- amorphous InGaZnO4 quenched at 3 K/ps, In atom (bonded to 6 O; 3.81 Å from the defect) at an O vacancy holding two H (charge 0; as two H on metals; the missing O was bonded to 1 In, 1 Ga and 2 Zn; nearest metals Ga at 1.9 Å, Zn at 2.2 Å, In at 2.4 Å, Zn at 2.5 Å and Ga at 3.5 Å): DFT-r2SCAN (remark: not checked against measurements; a learned potential made the glass; with the core hole its sign may differ) In 1s binding energy shift in the initial-state approximation, relative to the In mean in the pristine film -0.18 eV, initial-state In 1s core-level binding energy shift relative to the same atom in the defect-free structure -0.43 eV